First-principles data

At the r2SCAN level, Ni substituting for Si at the coincidence interface of Si-terminated NiSi2(111) with Ti-terminated TiN(111) (antisite at an Si site, 2.6 Å from the interface plane, 0.88 nm² of interface per antisite, matching 7:12 surface unit cells, rotated 10.9°, TiN at -2.8% and -2.8% strain) (remark: not checked against measurements; an idealized interface, with no sites tried inside the TiN) shows a segregation energy from a substitutional site in bulk NiSi2 (negative if bound) of 0.35 eV.

At the r2SCAN level, Ni occupying a Si site at the coincidence-site-lattice Σ5 (210)[001] symmetric tilt boundary in fluorite NiSi2 (substituting for Si on the boundary plane, one antisite atom per 1.30 nm²) (remark: not checked against measurements) shows a segregation energy from a substitutional site in bulk NiSi2 (negative if bound) of 0.08 eV.